Computed values

| crystal | symmetry | system | functional | remark | result |
|---|---|---|---|---|---|
| gaseous SiCl3Br⁻ | - | doublet, anion of: bromotrichlorosilane | ωB97X-D3(BJ) | - | largest Cl-Si-Cl angle 103 degrees |
| beta-silicon nitride | P6_3/m | C–Mg complex (CSi–MgSi), charge -1, C1 symmetry, local vibrational mode: the highest of 3 found about its light atoms, mainly a stretch of N-C | HSE06 at r²SCAN's lattice | further local modes may be missing | harmonic wavenumber 1471 cm-1 |